Compound	Symmetry	Case	Theory	Remark	Result
Ba1 Br2 Hg1 O2 Pb1	Cm, No. 8	Li_Hg, sublattice concentration 1/4	r²SCAN+rVV10	-	net spin moment of the cell 1 μB; largest spin moment on one atom 0.220 μB
BeZn4S5	I-4m2	-	PET-OMAD-S (machine-learned potential)	-	lowest optical phonon at the zone centre (negative if imaginary) 72.18 cm⁻¹
Cs1 S2 Se1 Ti1(110) slab	P-1, No. 2	3.4 Å thick layer	PBEsol	-	surface energy 0.64 J/m²
B2 Fe5 Ga1	I4/mcm, No. 140	-	r2SCAN	-	volume 10.3 Å³ per atom
Ti2InS	R3m	(11-20) surface, 5.0 Å film	PBEsol	-	mean distance to the nearest neighbour 2.428 Å; distance between the film's outermost nuclei 3.894 Å; shortest distance between two atoms 2.302 Å
Pd3 Se2(100) slab	Cmcm, No. 63	5.4 Å thick layer	vdW-DF-C09	-	work function 5.05 eV
Ruddlesden-Popper Sr2TiO4	I4/mmm	Br substituting for O (next to 1 Ti), 1 in 20	WC	doubtful	net spin moment of the cell 0.111 μB; largest spin moment on one atom 0.022 μB
Co1 In1 Ni1 Sb1	Pmma, No. 51	-	PBEsol	-	net magnetic moment 0.17 μB per atom
Cu4 Ge5 Si3 Sr4	Cm, No. 8	-	PET-MAD-S 1.6 (machine-learned potential)	doubtful: this method may have relaxed the cell to another structure than the given one	energy of mixing from SrCuSi2 and SrCuGe2 in the Cmcm structure 8.444 meV/atom
Li1 Rh1 Se2	P-3m1, No. 164	Ar_i^0, 36-site supercell, all Δμ = 0 relative to the elemental phases	SCAN	-	formation energy 4.60 eV
Ag6 Au2 Sb1(010) slab	Immm, No. 71	8.7 Å thick layer	PET-MAD-S 1.6 (machine-learned potential)	-	surface energy 0.96 J/m²
Ag1 In1 Ni2	P-6m2, No. 187	-	r2SCAN	-	lattice constant a 5.055 Å; lattice constant c 8.858 Å
C4 Mo1 W3	P-6m2, No. 187	V_Mo^0, 32 atoms per supercell	rev-vdW-DF2	-	density of states within about 0.4 eV of the Fermi level 0.230 states/eV per atom
F6 Fe1 Na2 Zn1	Amm2, No. 38	-	optPBE-vdW	-	calculated band gap 0.00 eV
Ba1 Ca3 Pd1	-	(10-10) film, ≈14-Å-thick layer with the outermost Ba substituted by Eu, indices in the ordered crystal's lattice basis	PBEsol	-	calculated band gap 0.00 eV
Ga1 O8 Ru1 Sr4	Cmmm, No. 65	-	PBEsol	not the ground state	formation energy -2.36 eV per atom